Computed values

harmonic transition-state theory on RPBE//rev-vdW-DF2 predicts that the reaction Ir(EtCp)(chd)* → Ir(chd)* + (EtCp)* on Ir(111) precovered with 3.7 NH per nm² (1.61 nm² cell, chd: 1,3-cyclohexadiene) (remark: the layer has a lower arrangement that the search missed; the search may have missed a lower arrangement of the layer; any barrier to entering the layer is left out; DFT didn't follow the whole path; the saddle is mainly another motion than the bond's breaking; may be too fast, as any rise to the separated fragments isn't counted) has a log10 of the unblocked reaction probability per gas-surface encounter at 300 °C (no blocking by the layer) of -29.8.